Calculated properties

According to DFT-r2SCAN, the Sb_Si substitutional defect at the Σ11 (113) symmetric [1-10]-tilt grain boundary in fluorite NiSi2 (replacing silicon 3.1 Å from the grain-boundary plane, one solute atom for every 0.72 nm²) (remark: not checked against measurements) has a ΔE_seg from a substitutional site in bulk NiSi2 (negative = attractive) of -0.56 eV.